Simulation summary

Formula	Space group	Case	Functional	Ionization potential (IP) [eV]
sodium strontium orthoborate (1 0 0)	P21/c, #14	O-terminated, with O and NaSrB beneath, from the bulk band edges	HSE	6.43